DFT results

## HfCu2AgSe4 (I-42m)
DFT-r2SCAN results
ρ_calc: 6.345 g/cm3
mean nearest-neighbour distance: 2.457 Å
lattice parameter along the a axis: 5.718 Å
lattice parameter c: 11.68 Å
⟨d⟩ from the Hf site to its 4 NNs: 2.523 Å

## Co4Fe3 (R3)
DFT-r2SCAN results
ρ_calc: 8.487 g/cm3
mean nearest-neighbour distance: 2.465 Å
lattice parameter along the a axis: 6.632 Å
lattice parameter c: 6.215 Å
⟨d⟩ from the Co site to its 12 NNs: 2.511 Å

## SnNiRe (F-43m)
DFT-PBEsol results
ρ_calc: 12.08 g/cm3
mean nearest-neighbour distance: 2.532 Å
lattice parameter along the a axis: 5.848 Å
⟨d⟩ from the Re site to its 4 NNs: 2.532 Å

## Sn3Pd4Hf (R-3m)
DFT-r2SCAN results
ρ_calc: 10.73 g/cm3
mean nearest-neighbour distance: 2.774 Å
lattice parameter along the a axis: 4.590 Å
lattice parameter c: 24.44 Å
mean first-shell distance ⟨R⟩ for the Sn site: 3.059 Å

## Ge2Cu3ZnO6 (P4mm)
r2SCAN+rVV10 results
ρ_calc: 5.246 g/cm3
mean nearest-neighbour distance: 1.950 Å
lattice parameter along the a axis: 3.767 Å
lattice parameter c: 11.09 Å
⟨d⟩ from the Cu site to its 4 NNs: 1.914 Å

## Hg3PbS3Te (R3m)
DFT-r2SCAN results
ρ_calc: 7.111 g/cm3
mean nearest-neighbour distance: 2.666 Å
lattice parameter along the a axis: 4.269 Å
lattice parameter c: 45.84 Å
mean first-shell distance ⟨R⟩ for the Hg site: 2.581 Å

## Rb2Si3Te5 (C2/m)
DFT-r2SCAN results
ρ_calc: 4.213 g/cm3
mean nearest-neighbour distance: 2.853 Å
lattice parameter along the a axis: 16.94 Å
unit-cell edge length b: 4.256 Å
lattice parameter c: 11.15 Å
lattice parameter β (conventional cell): 118.9 degrees

## ScCuTe2 (P-4m2)
rev-vdW-DF2 results
ρ_calc: 5.186 g/cm3
mean nearest-neighbour distance: 2.750 Å
lattice parameter along the a axis: 4.338 Å
lattice parameter c: 6.189 Å
⟨d⟩ from the Sc site to its 8 NNs: 2.909 Å

## P2O5 (P63/mmc)
HSE06+D3 results
ρ_calc: 2.256 g/cm3
mean nearest-neighbour distance: 1.453 Å
lattice parameter along the a axis: 5.287 Å
lattice parameter c: 8.632 Å
mean first-shell distance ⟨R⟩ for the P site: 1.454 Å
observed: P2O5 (amorphous, glass): density 2.382 g/cm³ (195 K)

## ordered Sn0.75Ge0.25 (I-42d)
DFT-r2SCAN results
ρ_calc: 7.011 g/cm3
mean nearest-neighbour distance: 2.889 Å
lattice parameter along the a axis: 8.032 Å
lattice parameter c: 6.297 Å
⟨d⟩ from the Ge site to its 6 NNs: 2.935 Å

## Ga2Ru2Ge (P-3m1)
DFT-r2SCAN results
ρ_calc: 8.864 g/cm3
mean nearest-neighbour distance: 2.512 Å
lattice parameter along the a axis: 4.163 Å
lattice parameter c: 5.171 Å
⟨d⟩ from the Ru site to its 11 NNs: 2.652 Å

## Ir2Rh4Al3Cd3 (Pmmm)
DFT-r2SCAN results
ρ_calc: 11.36 g/cm3
mean nearest-neighbour distance: 2.624 Å
lattice parameter along the a axis: 3.017 Å
unit-cell edge length b: 6.510 Å
lattice parameter c: 9.040 Å
⟨d⟩ from the Cd site to its 8 NNs: 2.806 Å